Calculated properties

compound; case; functional; remark; result
TiN(100) (clean surface); reaction SiH3(nBu) → SiH2(nBu)* + H* (SiH3(nBu) = butylsilane), 1.16 nm² supercell; r2SCAN+rVV10; -; "Si–H separation at the saddle point for the bond that breaks 3.08 Å; lower bound on the magnitude of the imaginary vibrational frequency at the transition state 298 cm^-1; zero-point vibrational energy (ZPVE) correction to the transition-state energy vs separated reactants -0.10 eV"
amorphous 4:2:3 indium-gallium-zinc oxide; "Zn atom (bonded to 4 O; 3.22 Å from the defect) at an O vacancy holding two H (charge 0; as two H on metals; the missing O was bonded to 2 In and 2 Ga; nearest metals Ga at 1.7 Å, Ga at 2.2 Å, In at 2.4 Å, In at 2.4 Å and Zn at 3.6 Å)"; HSE06 on r2SCAN geometries; "such values missed their lab check; a learned potential made the glass"; ⁶⁷Zn NQCC (C_Q) 24.0 MHz
a-Ta2O5 (4.7 OH/nm²); "reaction C4H12NOSi* + H2O → C4H13NOSi + OH* at a full inhibitor layer of bis(dimethylamino)dimethylsilane (bound by SiMe2(NMe2)2 + H* → SiC4H12N* + C2H7N; 3.1 per nm²), supercell area 1.27 nm², p_gas = 10 Pa"; transition-state theory on r2SCAN+rVV10; "this method missed its lab check on layers' densities and losses; a lower path may exist; one patch of a glass that a learned potential made; the products lie above the transition state; the slab has a lower form"; "activation energy of the reaction from the adsorbed state, from the local Arrhenius slope at 250 °C 0.76 eV; log₁₀ of the Arrhenius prefactor for the surface reaction starting from the adsorbed state, in s⁻¹, at 250 °C 12.8; lg(k/s⁻¹) for the reaction starting from the adsorbed state, 250 °C 5.5; log10 of the fraction of impinging molecules that react at 250 °C -7.8"
SiF4 adsorbed on Ru/Si-terminated CsCl-type RuSi(110); -; rev-vdW-DF2; this method missed its lab check on binding energies; "harmonic Gibbs free energy of adsorption at 10 Pa and 200 °C 0.87 eV; harmonic Gibbs free energy of adsorption at 10 Pa and 300 °C 1.08 eV; harmonic Gibbs free energy of adsorption at 10 Pa and 400 °C 1.28 eV"
the gas-phase oxidative addition Rh(acac)(CO) + SiH4 → RhH(SiH3)(acac)(CO); acac: acetylacetonate; r2SCAN-D4//ωB97X-D3(BJ); "the same calculation in ωB97M-V missed its lab check on transition metals' reaction enthalpies; the bond is only partly broken in the product"; heat of reaction ΔH at 298 K -181.9 kJ/mol
the (30-37)[1-210] symmetric tilt grain boundary in hcp Ru; -; DFT-r2SCAN; -; minimum Ru-Ru distance 2.44 Å
a-SiO2 with 4.1 Si-CH3 groups/nm²; etch step (*O)2Si(CH3)2 + HCl(g) → (*O)SiCl(CH3)2 + *OH (HCl breaking the Si-O back bond), Si center, neighbors before reaction O (1.64 Å), O (1.65 Å), C (1.84 Å) and C (1.85 Å), scission of the 1.65 Å bond, 1.45 nm² cell; HSE06-D3(BJ)//r2SCAN+rVV10; "one patch of a glass that a learned potential made; one site of one small amorphous model"; "calculated E_gap (thin slab, incl. surface states, before reaction) 6.96 eV; highest occupied orbital energy of the initial slab on the absolute vacuum scale -7.94 eV; lowest unoccupied level of the slab relative to the vacuum level before reaction -0.98 eV; calculated energy gap Eg of the thin slab with its surface states at the transition state 6.26 eV"
wurtzite-structure Al0.67Sc0.33N with 18.8% cation-site occupancy by hafnium and 6.25% charge-compensating metal-site vacancies; 0 GPa, Al20Sc16Hf9N48 quasirandom supercell, single configuration; DFT-r2SCAN; the same calculation in r2SCAN+rVV10 missed its lab check; "basal-plane high-frequency permittivity ε∞,11, 3 ∥ c 5.57; optical dielectric constant along the c-axis 6.11"